DFT results

[DFT-r2SCAN] In substituting for Si in plane 3 (site 3, 4 Si neighbors) at the a-Ti0.50Si0.50/Si interface, sample 7: dopant-induced volume change ΔV = 4.38 Å³, E_res after dopant removal = 0.00057 eV, magnitude of the irreversible volume change left after dopant removal = 0.20 Å³
[DFT-r2SCAN] wide sample 3 of the Si0.5Ge0.5/amorphous Ti0.50(Si,Ge)0.50 interface with Ga in place of Si at site 3 of layer 5 (surrounded by 1 Ge and 3 Si): dopant-induced volume change ΔV = 1.55 Å³, E_res after dopant removal = 0.00053 eV, magnitude of the irreversible volume change left after dopant removal = 0.16 Å³
[DFT-r2SCAN] Al substituting for Si in plane 5 (site 2, 4 Si neighbors) at the a-Ti0.50Si0.50/Si interface, sample 20: dopant-induced volume change ΔV = 2.35 Å³, E_res after dopant removal = 0.00045 eV, magnitude of the irreversible volume change left after dopant removal = 0.20 Å³
[DFT-r2SCAN] Al for Ge in plane 2 (site 4, with 1 Ti, 3 Ge and 1 Si as neighbours) at a contact of amorphous Ti0.33(Si,Ge)0.67 on Si0.5Ge0.5, sample 4: dopant-induced volume change ΔV = -0.529 Å³, E_res after dopant removal = 0.00075 eV, magnitude of the irreversible volume change left after dopant removal = 0.23 Å³
[DFT-r2SCAN] Ga substituting for Si in plane 3 (site 2, 4 Si neighbors) at the a-Ti0.50Si0.50/Si interface, sample 1: dopant-induced volume change ΔV = -0.325 Å³, E_res after dopant removal = 0.00049 eV, magnitude of the irreversible volume change left after dopant removal = 0.17 Å³
[DFT-r2SCAN] wide sample 2 of the Si0.5Ge0.5/amorphous Ti0.50(Si,Ge)0.50 interface with As in place of Si at site 1 of layer 5 (surrounded by 1 Ge and 3 Si): dopant-induced volume change ΔV = 2.65 Å³, E_res after dopant removal = 0.00091 eV, magnitude of the irreversible volume change left after dopant removal = 0.040 Å³
[DFT-r2SCAN] B substituting for Si in plane 3 (site 4, 4 Si neighbors) at the a-Ti0.50Si0.50/Si interface, sample 14: dopant-induced volume change ΔV = -10.2 Å³, E_res after dopant removal = 0.00017 eV, magnitude of the irreversible volume change left after dopant removal = 0.25 Å³
[DFT-r2SCAN] Se for Si in plane 1 (site 1, with 2 Ge and 2 Si as neighbours) at a contact of amorphous Ti0.50(Si,Ge)0.50 on Si0.5Ge0.5, sample 11: dopant-induced volume change ΔV = 4.70 Å³, E_res after dopant removal = 0.00084 eV, magnitude of the irreversible volume change left after dopant removal = 0.31 Å³